formula & case & theory & remark & ⁷¹Ga quadrupole coupling constant (C_Q) [MHz] & asymmetry η$_{Q}$ of the quadrupole coupling tensor \\
\hline
InGaZnO$_{4}$ (amorphous) & Ga atom (bonded to 4 O; 2.54 Å from the defect) at an O vacancy holding two H (charge +2; as one H on metal and a hydroxyl; the missing O was bonded to 3 In and 1 Ga; nearest metals In at 2.1 Å, In at 2.2 Å, Ga at 2.3 Å, In at 2.4 Å and Ga at 3.4 Å) & DFT (r2SCAN) & such values missed their lab check; a learned potential made the glass; the sign means little, as η is near 1 & 20.8 & 0.94 \\